Computed values

formula; space group; case; method; remark; result
titanium disilicide (TiSi2); Fddd, No. 70; sulfur displaced off-center from the titanium lattice site, with a the shortest axis and c the longest; r2SCAN; not checked against measurements; "relative formation energy of S (most stable site = 0) under extreme Ti-rich conditions, at which a native defect forms at no energy cost 5.65 eV; relative formation energy of S (most stable site = 0) under extreme Si-rich conditions, at which a native defect forms at no energy cost 0.16 eV; E_f − E_f,min for S sites at mid-range chemical potentials 2.91 eV"
the (10-12)[1-210] symmetric tilt grain boundary in hcp Ru; -; pulled along its normal at 0 K with the lateral lattice held, 32-site bicrystal 2.7 Å across at its narrowest with boundaries 13 Å apart, 450 eV cutoff, strain counted from the clean bicrystal's length, tension positive; RPBE; -; "normal traction at 16.5% strain 33.4 GPa; normal traction at 17.25% strain 33.4 GPa"
Zn_Mo in Mo(110) (site depth 4.4 Å); -; -; RPBE on rescaled rev-vdW-DF2 geometries; the same calculation in rev-vdW-DF2 missed its lab check on pure metals; substitutional formation energy E_form (Zn supplied by solid zinc, Mo removed to solid molybdenum) 0.54 eV
amorphous Si3N4 with 4.3 NH2 and 4.3 NH per 100 Å² of surface; -; "reaction [C2H3O2]* + Hf(MeCp)2Me2 → Me* + [C2H3O2]Hf(MeCp)2Me (Hf(MeCp)2Me2 = dimethylbis(methylcyclopentadienyl)hafnium) at a full inhibitor layer of acetic acid (bound by AcOH + NH2* → C2H3O2* + NH3; 4.3 per nm²), 1.16 nm² cell"; rev-vdW-DF2//r2SCAN+rVV10; "not checked against measurements; an unconfirmed saddle; its edge-sharing tetrahedra may be unusually reactive; one patch of a glass that a learned potential made; the slab has a lower form"; "transition-state energy relative to the separated reactants 1.64 eV; transition-state energy relative to the adsorbed state 2.48 eV"
Al(N(CH3)2)2F adsorbed on Al/Co-terminated CoAl(110); -; -; rev-vdW-DF2; this method missed its lab check on binding energies; "harmonic-oscillator adsorption free energy at 10 Pa, 200 °C -1.03 eV; harmonic-oscillator adsorption free energy at 10 Pa, 300 °C -0.72 eV; harmonic-oscillator adsorption free energy at 10 Pa, 400 °C -0.41 eV"
amorphous InGaO_x (In/Ga = 1/5); -; "Ga atom (bonded to 4 O; 3.02 Å from the defect) at interstitial H (charge +1; as a hydroxyl; nearest metals In at 2.4 Å, Ga at 2.5 Å, In at 2.6 Å, Ga at 3.0 Å and Ga at 3.4 Å)"; r2SCAN; "such values missed their lab check; a learned potential made the glass"; "⁷¹Ga QCC (C_Q) 23.0 MHz; quadrupole asymmetry parameter η 0.57"
CaHgPb; P63/mmc, No. 194; r2SCAN structure; PBEsol + Boltzmann transport with a constant mean free path; not checked against measurements; "transverse orbital magnetoresistance ratio averaged over three axes for field times mean free path of 100 T nm 3.4 %; transverse orbital magnetoresistance ratio averaged over three axes for field times mean free path of 1000 T nm 64 %; ordinary (orbital) longitudinal magnetoresistance averaged over three axes at a field–mean-free-path product of 100 T nm 0.98 %; ordinary (orbital) longitudinal magnetoresistance averaged over three axes at a field–mean-free-path product of 1000 T nm 13 %"
hydroxylated monoclinic HfO2(-111) slab carrying 2.3 bridging and 2.3 terminal OH groups per square nanometer; -; "band of the antisymmetric Hf-O stretch of O bonded to three Hf (mixed with the skeletal bend at Hf bonded to Cl and six O; one mode per cell) at the reacting site after the step O-H* + HfCl4 → O-HfCl3* + HCl, 1.3 nm² cell"; PBEsol; the product may have lower forms; average length of the stretching bonds 2.021 Å